Simulation summary

Q: What does DFT (r2SCAN) give for CdHg4ZnS6 [Cm, #8]?
A: The cell volume per atom is 24.7 A^3/atom.

Task: estimate the MS-PBEl result for a neutral Cu-on-Sc antisite in ScCu4Al [F-43m] (24-atom cell, from the pure elements) (remark: doubtful: it includes the strain energy of another functional's geometry).
Answer: ΔEf 1.86 eV

Q: What does DFT (r2SCAN) give for Ga_Y^{0} in Y4PdGa12 [Im-3m, #229] (34-atom simulation cell)?
A: The mean radial shift ⟨Δr⟩ of the defect's first neighbours (negative if inward) is -0.081 angstrom and the largest host-atom relaxation distance is 0.118 angstrom.

Q: What does WC give for a (001)-oriented surface of BaTeS3 [Pnma, #62] (t_film = 5.5 Å)?
A: The calculated bandgap energy is 1.90 eV.